Computed values

Within r2SCAN+rVV10, the reaction O-Nb(OEt)4* + H2O → O-Nb(OH)(OEt)3* + EtOH (co-reactant's ligand exchange; following O-H* + Nb(OEt)5 → O-Nb(OEt)4* + EtOH; the grafted Nb is bonded to one O and one OH of the surface) on α-cristobalite SiO2(101) slab with 4.9 single Si–OH groups per square nanometer of surface (calculated in a cell of 1.63 square nanometers) is found to have a zero-point correction to the barrier height measured from the adsorbed reactants of -0.09 eV, a change in zero-point energy from the separated reactants to the transition state of 0.02 eV, a zero-point energy correction to the adsorption energy before reaction of 0.12 eV and a ΔZPE (separated reactants → separated products) of 0.08 eV.
Within r2SCAN+rVV10, the etch step (*Si)2(*SiBr)SiBr + MeOH(g) → (*Si)2(*SiBr)Si(OCH3) + HBr(g) (MeOH replacing Br) on bromine-passivated Si(100)-2×1 surface with one bromine atom on each dimer atom (computational cell spanning 1.18 nm² in the surface plane) is found to have a ΔZPE‡ (relative to the adsorbed state) of 0.04 eV, a ΔE_ZPE of the transition state vs. separated reactants of 0.05 eV, a ZPE correction to the reactant adsorption energy of 0.01 eV and a ΔZPE of reaction (isolated reactants to isolated products) of -0.10 eV.
Within r2SCAN+rVV10, the etch step (*N)2(*NH)SiBr + HF(g) + H2O(g) → (*N)2SiBrF···*NH2 + H2O(g) (HF adding across the Si-N back bond (to *NH), with H2O as the proton's relay) on β-Si3N4(0001) slab capped with 6.0 NH2/nm² and 6.0 NH/nm² (computational cell spanning 1.50 nm² in the surface plane) (remark: a proton is already shared or passed in the adsorbed state) is found to have a ΔZPE‡ (relative to the adsorbed state) of -0.15 eV and a zero-point energy correction to the co-adsorption energy of the two reactant molecules of 0.21 eV.
Within r2SCAN+rVV10, the reaction F* + H* → HF(g) (recombinative desorption) at two top atoms that face each other across a trough (Ge-F and Ge-H) on H-terminated Si(110) except at the reaction site (cell cross-section 1.25 nm² parallel to the surface) is found to have a zero-point energy correction to the activation energy of 0.00 eV and a zero-point energy correction to the reaction energy to the separated products of -0.02 eV.
The reaction GeH3CH3(g) → GeH2CH3* + H* (dissociative adsorption) at the two atoms of one dimer (bare Ge and bare Ge) on clean Ge(001)-2×1 (2.56 nm² cell) was studied in r2SCAN+rVV10, where its ΔZPE‡ (transition state minus adsorbed state) equals -0.05 eV, its ΔE_ZPE of the TS with respect to the separated reactants equals -0.03 eV, its zero-point energy correction to the adsorption energy before reaction equals 0.01 eV and its zero-point energy correction to the reaction energy from the separated reactants to the product equals 0.02 eV.
The reaction C2H5* + H* → C2H6(g) (recombinative desorption) at two bonded surface atoms (Al-C2H5 and N-H) on otherwise clean AlN(11-20) (1.07 nm² cell) was studied in r2SCAN+rVV10, where its ZPE correction to the activation barrier equals -0.10 eV and its zero-point correction to the reaction energy to the separated products equals 0.00 eV.
The reaction SiH(NMe2)3 → SiH(NMe2)2* + NMe2* (dissociative adsorption) on clean anatase TiO2(101) (calculated in a cell of 1.16 square nanometers) was studied in r2SCAN+rVV10, where its zero-point correction to the barrier height measured from the adsorbed reactants equals -0.03 eV, its change in zero-point energy from the separated reactants to the transition state equals 0.01 eV, its zero-point energy correction to the adsorption energy before reaction equals 0.04 eV and its zero-point correction to the reaction energy from the separated reactants to the product equals 0.00 eV.
Within r2SCAN+rVV10, the reaction OH* + EtOH → OEt* + H2O (surface group's replacement) on hydroxylated rutile SnO2(110) (4.7 terminal OH nm⁻², 4.7 bridging OH nm⁻²) (cell cross-section 1.29 nm² parallel to the surface) (remark: sensitive to the slab's thickness) is found to have a ΔZPE‡ (transition state minus adsorbed state) of -0.02 eV, a ΔE_ZPE of the TS with respect to the separated reactants of 0.03 eV, a zero-point energy correction to the adsorption energy before reaction of 0.05 eV and a ΔZPE of reaction (separated reactants → separated products) of -0.09 eV.